Calculated properties

Within r2SCAN+rVV10, the etch step (*O)3Si(OH) + H2O(g) + H2O(g) → (*O)2Si(OH)2 + *OH + H2O(g) (H2O breaking the Si-O back bond, with a second H2O as the proton's relay) on α-quartz SiO₂(101̄0) surface with 7.6 vicinal Si-OH groups per nm² (lateral cell size: 1.31 nm²) (remark: not checked against measurements; a better way to the gas may need less) is found to have a desorption energy E_des of the volatile product of 0.81 eV.